{"compound": "SiSn", "space_group": "#186", "method": "GFN1-xTB (tight binding)", "energy relative to the I-4m2 structure [meV/atom]": 296.2}
{"compound": "wurtzite SiGe", "space_group": "#186", "method": "r2SCAN", "remark": "doubtful: it includes the strain energy of another functional's geometry", "energy relative to the I-4m2 structure [meV/atom]": -404.7}
{"compound": "VWO4", "space_group": "#119", "system": "relaxed from the Imm2 structure", "method": "PET-OMat-S (machine-learned potential)", "energy relative to the I-4m2 structure [meV/atom]": 0.00}
{"compound": "zinc-blende SnGe", "method": "PBE", "remark": "doubtful: it includes the strain energy of another functional's geometry", "energy relative to the I-4m2 structure [meV/atom]": -137.8}
{"compound": "PbSi", "space_group": "#225", "method": "PET-OMAD-S (machine-learned potential)", "energy relative to the I-4m2 structure [meV/atom]": -14.48}
{"compound": "HgCdSeTe", "space_group": "#25", "method": "PBEsol+D3(BJ)", "remark": "doubtful: it includes the strain energy of another functional's geometry", "energy relative to the I-4m2 structure [meV/atom]": -6.38}
{"compound": "PbGe", "space_group": "#216", "method": "PET-MAD-S 1.6 (machine-learned potential)", "energy relative to the I-4m2 structure [meV/atom]": -108.5}
{"compound": "α-cristobalite germanium dioxide", "method": "PBEsol", "energy relative to the I-4m2 structure [meV/atom]": -8.86}